compound & space group & case & method & remark & isotropic surface stress f (tensile positive) [N/m] \\
\hline
K3FeO3 & C2/m & (001) surface, ending in half a plane of K over K & r2SCAN+U & The ionisation energy lies outside the usual range, so it may be wrong & 0.1 \\
(101̄0)-oriented Ga₂MgPd₂Sc surface & P3̄m1 & top layer PdGa, then ScMg & DFT (r2SCAN) & - & 0.6 \\
zinc-blende GeSi & F-43m & (110) surface, ending in GeSi over GeSi & DFT (r2SCAN) & - & 0.5 \\
(110)-oriented ordered Hf₀.₂₅Ti₀.₇₅N surface & Cmmm & top layer a half-occupied layer of HfTi, then 2 N & DFT (r2SCAN) & - & 1.4 \\
(100)-oriented InMg₂Pd surface & P4/mmm & top layer a half-occupied layer of Mg, then PdIn & DFT (r2SCAN) & - & 1.3 \\
Zr5Al4 & P63/mcm & (10-11) surface, ending in half a plane of ZrAl over Zr & DFT (r2SCAN) & - & 1.6 \\
(0001)-oriented Ag₃F₈Pd surface & R3̄m & top layer 3 F, then F & DFT (r2SCAN) & - & 0.8 \\
(001)-oriented As₄Cd₂Ge surface & Pnma & top layer 2 As, then 2 Cd & DFT (r2SCAN) & - & 0.3 \\
(010)-oriented Au₂Ba₈NiPd surface & P2/m & top layer a half-occupied layer of Ba₂Pd, then Ba₂Au & DFT (r2SCAN) & - & 0.2 \\
(201̄)-oriented NiSc₃Si₃ surface & C2/m & top layer Sc, then ScSi & DFT (r2SCAN) & - & 0.6 \\
Ba2SrTi3O9 & Cmm2 & (010) surface, ending in half a plane of O over BaTiO, 2 O and SrTiO & DFT (r2SCAN) & - & -0.4 \\
(011̄2)-oriented C₂Ti₂Zr surface & R3̄m & top layer Ti, then C & DFT (r2SCAN) & - & 1.9 \\
(101)-oriented ThZn₄ surface & I4/mmm & top layer Zn, then Zn and Th & DFT (r2SCAN) & - & 1.8 \\
(111)-oriented zeta-Fe2N-type ditungsten carbide surface & - & top layer W, then W, W and 2 C & DFT (r2SCAN) & - & 2.5 \\
Ti2VC2 & C2/m & (010) surface, ending in Ti2VC2 over Ti2VC2 & DFT (r2SCAN) & - & 2.1 \\
(011̄1)-oriented In₃Pt₂ surface & P3̄m1 & top layer In, then Pt & DFT (r2SCAN) & - & 1.5 \\
SrCr2As2 & I4/mmm & (103) surface, ending in Cr over As & DFT (r2SCAN) & - & 0.9 \\
(101)-oriented diiron carbide surface & Pnnm & top layer Fe, then C & DFT (r2SCAN) & - & 1.8 \\
(103)-oriented BePd₂ surface & I4/mmm & top layer Pd, then Be & DFT (r2SCAN) & - & 2.0 \\
(100)-oriented InPt₂Sc₂ surface & P4/mbm & top layer a half-occupied layer of In, then Pt & DFT (r2SCAN) & - & 1.5 \\
(112)-oriented Al₇Ba₂Si surface & P4̄m2 & top layer 2 Al, then Ba₂Al₃Si & DFT (r2SCAN) & - & 1.6 \\
BiNiO3 & P21/m & (121) surface, ending in 3 O over O & r2SCAN+U & - & 1.0 \\
(101)-oriented CuIr₂O₆ surface & P4₂/mnm & top layer a half-occupied layer of Cu, then O & DFT (r2SCAN) & - & -1.1 \\
NbRh & P2/m & (001) surface, ending in NbRh over NbRh & DFT (r2SCAN) & - & 2.8 \\
(201̄)-oriented monoclinic dysprosium oxide surface & C2/m & top layer O, then O and 2 Dy & DFT (r2SCAN) & 4f levels left out & 2.8 \\
Mg2C3 & Pnnm & (011) surface, ending in Mg over C & DFT (r2SCAN) & - & -1.2 \\
(100)-oriented Co₄GaY₄ surface & C2/m & top layer Y, then Y and Co & DFT (r2SCAN) & - & 1.7 \\
(021)-oriented Al₂GeLa₂ surface & Cmcm & top layer La, then La and Al & DFT (r2SCAN) & - & 0.9 \\
Mg4CdS5 & P3m1 & (11-20) surface, ending in Mg4CdS5 over Mg4CdS5 & DFT (r2SCAN) & - & 0.1 \\
(201̄)-oriented Mg₂N₃V surface & C2/c & top layer Mg2N3V, then Mg2N3V & DFT (r2SCAN) & - & 2.4 \\
(010)-oriented CuS₂Y surface & P2₁2₁2₁ & top layer S, then S & DFT (r2SCAN) & - & 1.1 \\
(110)-oriented Ge₂Hf₃ surface & P4/mbm & top layer a half-occupied layer of Hf₂Ge₂, then Ge & DFT (r2SCAN) & - & 1.7 \\